Calculated properties

We ran r2SCAN on MgCu4Sb in F-43m, cubic and found that its calculated SOC-corrected band gap is 0.00 eV.
We ran r2SCAN on Y3Mg2RhIr2Sn in Amm2, orthorhombic and found that its calculated SOC-corrected band gap is 0.00 eV.
We ran r2SCAN on La3YIr8 in R3m, rhombohedral and found that its calculated SOC-corrected band gap is 0.00 eV.
We ran r2SCAN on Mg3Bi in P6_3/mmc, hexagonal and found that its calculated SOC-corrected band gap is 0.00 eV.
We ran r2SCAN on PdPtAu4 in Amm2, orthorhombic and found that its calculated SOC-corrected band gap is 0.00 eV.
When BaAuGa in P-6m2 is calculated with r2SCAN, the calculated SOC-corrected band gap is 0.00 eV.
We ran r2SCAN on ThHfCo2H6 in R-3m, rhombohedral and found that its calculated SOC-corrected band gap is 0.00 eV.
We ran r2SCAN on HfVMo in Imma, orthorhombic and found that its calculated SOC-corrected band gap is 0.00 eV.
We ran HSE06 on Au3AlBi2 in Pm, monoclinic and found that its calculated SOC-corrected band gap is 0.00 eV.
When Sn2AsSe4 in Cc, monoclinic is calculated with HSE06, the calculated SOC-corrected band gap is 0.00 eV.
We ran r2SCAN on EuBiO2F in P21/m and found that its calculated SOC-corrected band gap is 0.00 eV.
When Hf3Fe8Sn in R3m, rhombohedral is calculated with r2SCAN, the calculated SOC-corrected band gap is 0.00 eV.
We ran HSE06 on HgOsO4 in C2/c, monoclinic and found that its calculated SOC-corrected band gap is 0.00 eV.
We ran r2SCAN on PdPt6Zn in P4/mmm, tetragonal and found that its calculated SOC-corrected band gap is 0.00 eV.
We ran r2SCAN on Ba4Au3 in R-3m, rhombohedral and found that its calculated SOC-corrected band gap is 0.00 eV.
When RhPt2Al2 in Cmmm, orthorhombic is calculated with r2SCAN, the calculated SOC-corrected band gap is 0.00 eV.
When Na4PuHf3S8 in R-3m, rhombohedral is calculated with r2SCAN, the calculated SOC-corrected band gap is 0.00 eV.
We ran HSE06 on Mg2ScTa3N6 in C2/m, monoclinic and found that its calculated SOC-corrected band gap is 0.00 eV.
We ran r2SCAN on Ca6Ir2Ag in Immm and found that its calculated SOC-corrected band gap is 0.00 eV.
We ran r2SCAN+rVV10 on TlLa4Cl5 in C2/m, monoclinic and found that its calculated SOC-corrected band gap is 0.00 eV.
When CaMg5Cl12 in C2/m is calculated with HSE06, the calculated SOC-corrected band gap is 6.83 eV.
We ran HSE06 on Ba4FeTa10O30 in Imm2, orthorhombic and found that its calculated SOC-corrected band gap is 2.59 eV.
When SrPt3Ga2 in P6/mmm, hexagonal is calculated with r2SCAN, the calculated SOC-corrected band gap is 0.00 eV.
We ran r2SCAN on Ba2In2Sn5 in P4/mmm and found that its calculated SOC-corrected band gap is 0.00 eV.
We ran HSE06 on NiIr2Te4 in Fd-3m, cubic and found that its calculated SOC-corrected band gap is 0.00 eV.
We ran r2SCAN+rVV10 on AlTa3Te6 in Pnma and found that its calculated SOC-corrected band gap is 0.00 eV.
We ran HSE06 on SrBiAuSe3 in P21/m and found that its calculated SOC-corrected band gap is 0.00 eV.
We ran r2SCAN+rVV10 on Sm8CrTe13Cl in Cmc2_1, orthorhombic (remark: 4f levels left out) and found that its calculated SOC-corrected band gap is 0.00 eV.
We ran HSE06 on La4GeTe3 in I4/mmm, tetragonal and found that its calculated SOC-corrected band gap is 0.00 eV.
When Ba3Cd2Sb4 in C2/m, monoclinic is calculated with r2SCAN+rVV10, the calculated SOC-corrected band gap is 0.00 eV.
When Y2TaRu3 in Cmmm is calculated with r2SCAN, the calculated SOC-corrected band gap is 0.00 eV.
When Rh2AuIn4 in R-3m is calculated with r2SCAN, the calculated SOC-corrected band gap is 0.00 eV.